DFT results

When lithium zinc arsenide in P6_3mc is calculated with DD-RSH-CAM, the theoretical band-gap energy is 1.32 eV. As measured, LiZnAs (F-43m) has a band gap of 1.5 eV (direct).

We ran rMS-RPBEl on BaPt2P4 in Immm and found that its theoretical band-gap energy is 0.00 eV.